Calculated properties

[r2SCAN+rVV10 shifted to the HSE06 gap] Na₃NdPm₂Te₆ (space group No. 12) (remark: 4f levels left out): calculated blueshift of the absorption onset from the bandgap = 0.98 eV, direct absorption onset at α = 10 μm⁻¹ = 2.75 eV, optical absorption coefficient for vertical transitions at a wavelength of 589 nm = 0.00 per μm, ideal solar cell efficiency η (thickness L = 0.5 μm, direct absorption) = 5.3 %
[r²SCAN] RbK₃Cd₂H₈ (space group No. 164): energy separation between the two highest valence bands = 0.19 eV
[r²SCAN] Ni4Zn5 (space group I4/mmm): interband imaginary permittivity ε″ at 3 eV = 11, interband imaginary permittivity ε″ at 5 eV = 9.3
[r2SCAN+rVV10] In₂AmTe₄ (space group No. 66): average volume per atom = 34.2 Å³/atom
[r²SCAN] Na₆AgF₁₂ (space group No. 148): m(Ag) = 0.96 μ_B
[r²SCAN] RaTa₂V₂O₁₁ (space group No. 166): calculated lowest direct bandgap including spin-orbit interaction = 2.97 eV
[r2SCAN+rVV10] ZrSe₅ (space group No. 63): average Bader volume of Zr = 12.9 Å³, average Bader volume of Se = 28.7 Å³
[r2SCAN shifted to the HSE06 gap] KCu(SO₄)₂ (space group No. 2): long-wavelength refractive index = 2.09, high-frequency dielectric constant = 4.38, real refractive index (589 nm) = 2.91, birefringence in the long-wavelength limit = 0.737, Δn(589 nm) = 1.989, direct absorption onset at α = 1 μm⁻¹ = 2.15 eV
[r²SCAN] HfTiSbAs (space group P-3m1): ε′(633 nm) = 4.6, dielectric loss factor ε″ at 633 nm wavelength = 19
[r2SCAN+rVV10] BaPd₂SnBi (space group No. 11): stiffness coefficient c46 = -13.1 GPa
[r2SCAN+rVV10] RbSbSe₂ (space group No. 2): average volume per atom = 32.5 Å³/atom
[r²SCAN] VMo2Cr (space group F-43m): m(V) = -1.05 μ_B, m(Cr) = 1.72 μ_B